DFT results

Compound & Space group & Theory & Remark & Result & observed \\
\hline
alamosite (PbSiO3) & - & DFT (r2SCAN) & - & formation energy -2.37 eV/atom & formation enthalpy -273.83 kcal/mol (alamosite) \\
CaEuNCl & R3m & DFT (r2SCAN) & - & electrons per atom (filled shells, Cl 3p) 5.6; band centre from the valence band top (filled shells, Cl 3p) -6.72 eV & - \\
Li3PoO3(OH) & #11 & r2SCAN shifted to the HSE06 gap with spin–orbit coupling & - & onset of direct absorption at 1 per μm 4.63 eV; theoretical onset above band gap 0.20 eV; onset of direct absorption at 10 per μm 4.77 eV; direct absorption at 589 nm 0.00 per μm; efficiency of an ideal solar cell 0.5 μm thick by direct absorption 0.0 % & - \\
Bi7Ir3O18 & Cm & DFT (r2SCAN) & metallic, and in good metals electrons carry most of the heat & bulk over shear modulus 1.80; longitudinal sound speed 4.04 km/s; transverse sound speed 2.28 km/s; mean sound speed 2.54 km/s; Debye temperature 314 K; minimum lattice thermal conductivity 0.83 W/(m K) & - \\
HfZnAl & #74 & DFT (r2SCAN) & - & states at the Fermi level per eV per atom of its element (Hf 5d) 1.09; states at the Fermi level per eV per atom of its element (Zn 3d) 0.020; states at the Fermi level per eV per atom of its element (Al 3p) 0.19 & - \\
C12H11Br2HgN3O2 & P-1 & r2SCAN+rVV10 & - & electrons per atom (filled shells, N 2p) 3.4; band centre from the valence band top (filled shells, N 2p) -5.26 eV; electrons per atom (filled shells, H 1s) 0.6; band centre from the valence band top (filled shells, H 1s) -6.08 eV; electrons per atom (filled shells, Br 4p) 5.5; band centre from the valence band top (filled shells, Br 4p) -2.40 eV & - \\
Ba6Pt2Zn & #162 & DFT (r2SCAN) & - & mean Bader charge (Ba) 0.92 e; mean Bader charge (Pt) -1.88 e; mean Bader charge (Zn) -1.75 e & - \\
Ba6ZrS8 & #225 & r2SCAN+rVV10 & - & field gradient Vzz (Ba) 8.60 ×10²¹ V/m²; field gradient's asymmetry (Ba) 0.46; quadrupole coupling size (Ba) 49.1 MHz; highest NQR line (Ba) 25.4 MHz; field gradient Vzz (Zr) 0.00 ×10²¹ V/m² & - \\
Ti4TaNi5Sn5 & #160 & DFT (r2SCAN) & - & resistivity times mean free path along worst axis 79.3 ×10⁻¹⁶ Ω m² & - \\
VCoRhZn & #99 & DFT (r2SCAN) & - & unscreened plasma energy of free electrons 2.67 eV; lowest plasmon 13.57 eV; sunlight absorbed by an opaque piece 42 %; daylight through a 10 nm film 15 %; mean interband ε2 from 800 to 2500 nm 35 & - \\
RhBi2 & #12 & r2SCAN+rVV10 & - & permittivity at 633 nm (ε1) 0.15; permittivity at 633 nm (ε2) 27 & - \\
V-phase Ti4Ni4Si7 & - & DFT (r2SCAN) & - & resistivity times mean free path along worst axis 28.8 ×10⁻¹⁶ Ω m² & - \\
Hg4SiS6 & #9 & DFT (r2SCAN) & - & shear modulus 17.7 GPa; Young's modulus 46.2 GPa; Poisson ratio 0.31; density 6.47 g/cm³; hydrostatic bulk modulus 40.1 GPa; universal anisotropy index 0.08 & density 6.67 g/cm³ (monoclinic) \\
Sb2(SO4)3 & #14 & DFT (r2SCAN) & - & elastic constant (C44) 12.4 GPa; elastic constant (C55) 28.0 GPa; elastic constant (C66) 16.5 GPa; elastic constant (C15) -2.9 GPa; elastic constant (C25) -3.1 GPa; elastic constant (C35) 3.9 GPa & - \\
LuMnF6 & #139 & r2SCAN+U & - & energy above hull 67 meV/atom; density 4.26 g/cm³ & - \\
Sc2TiRu3 & #123 & DFT (r2SCAN) & - & mean Bader charge (Sc) 1.48 e; mean Bader charge (Ti) 1.43 e; mean Bader charge (Ru) -1.46 e & - \\